PBEsol run on trigonal ScGaN₂ in P3m1, trigonal finished: lattice parameter along the a axis = 3.334 angstrom, cell length c = 10.62 angstrom, density ρ = 4.636 g/cm^3, average nearest-neighbor distance = 1.994 angstrom
PBE run on orthorhombic Fe₁₄CoNi in Cmmm, orthorhombic, ε_biax = -0.5% in the (001) plane finished: lattice parameter along the a axis = 5.660 angstrom, b lattice parameter = 8.015 angstrom, cell length c = 8.088 angstrom, density ρ = 8.141 g/cm^3, average nearest-neighbor distance = 2.452 angstrom, shortest bond length from Co to its first coordination sphere = 2.451 angstrom
PBEsol run on monoclinic Ti₂PdNiSi₄ in Pm, monoclinic finished: lattice parameter along the a axis = 5.115 angstrom, b lattice parameter = 3.693 angstrom, cell length c = 5.983 angstrom, density ρ = 5.485 g/cm^3, average nearest-neighbor distance = 2.396 angstrom, conventional unit-cell parameter β = 91.50 degrees
PBE run on monoclinic Ni₃Al₄ in C2/m, monoclinic finished: lattice parameter along the a axis = 11.44 angstrom, b lattice parameter = 3.883 angstrom, cell length c = 4.787 angstrom, density ρ = 4.651 g/cm^3, average nearest-neighbor distance = 2.416 angstrom, conventional unit-cell parameter β = 107.5 degrees
PBE+D3(BJ) run on rhombohedral Li₂TiWF₁₂ in R3̄m, rhombohedral, ε_biax = +1.5% in the (0001) plane finished: lattice parameter along the a axis = 5.818 angstrom, cell length c = 26.57 angstrom, density ρ = 3.029 g/cm^3, average nearest-neighbor distance = 1.849 angstrom, shortest bond length from F to its first coordination sphere = 1.831 angstrom, d_max from F to its first coordination shell = 1.889 angstrom
LDA run on cubic K₂S (potassium sulfide) in Fm3̄m, cubic finished: lattice parameter along the a axis = 7.200 angstrom, density ρ = 1.962 g/cm^3, average nearest-neighbor distance = 3.118 angstrom; vs measured: a = 7.39 Å (fluorite, X-ray diffraction), density 1.8 g/cm³ (fluorite, X-ray)
PBE run on rhombohedral HgPSe₂ in R3̄m, rhombohedral, at p = 1.5 GPa finished: lattice parameter along the a axis = 3.844 angstrom, cell length c = 20.44 angstrom, density ρ = 7.416 g/cm^3, average nearest-neighbor distance = 2.724 angstrom, shortest bond length from P to its first coordination sphere = 2.641 angstrom, d_max from P to its first coordination shell = 2.641 angstrom
PBE run on tetragonal MoAl₂ in I4₁/amd, tetragonal, at p = 2 GPa finished: lattice parameter along the a axis = 3.881 angstrom, cell length c = 23.94 angstrom, density ρ = 5.523 g/cm^3, average nearest-neighbor distance = 2.632 angstrom, shortest bond length from Al to its first coordination sphere = 2.628 angstrom, d_max from Al to its first coordination shell = 2.873 angstrom
PBE run on trigonal SnPb₄Si in P3m1, trigonal, at p = 1.5 GPa finished: lattice parameter along the a axis = 4.641 angstrom, cell length c = 23.53 angstrom, density ρ = 7.381 g/cm^3, average nearest-neighbor distance = 2.821 angstrom, shortest bond length from Sn to its first coordination sphere = 2.764 angstrom, d_max from Sn to its first coordination shell = 2.963 angstrom
PBE run on tetragonal Sm₂NiAlO₆ in P4/mmm, tetragonal, at p = 4.5 GPa finished: lattice parameter along the a axis = 3.754 angstrom, cell length c = 7.435 angstrom, density ρ = 7.645 g/cm^3, average nearest-neighbor distance = 2.018 angstrom, average distance from the Ni site to its 6 nearest neighbors = 1.868 angstrom
PBEsol run on Hf2CdP2 in P4mm, at 10 GPa finished: lattice parameter along the a axis = 4.219 angstrom, cell length c = 5.846 angstrom, density ρ = 8.478 g/cm^3, average nearest-neighbor distance = 2.471 angstrom, average distance from the Hf site to its 4 nearest neighbors = 2.543 angstrom
PBE run on cubic perovskite yttrium orthoaluminate finished: lattice parameter along the a axis = 3.718 angstrom, density ρ = 5.294 g/cm^3, average nearest-neighbor distance = 2.013 angstrom, minimum pair distance r_min around Al sites = 1.859 angstrom; vs measured: YAlO3 (perovskite, Pnma): density 5.35 g/cm³ (from unit-cell volume)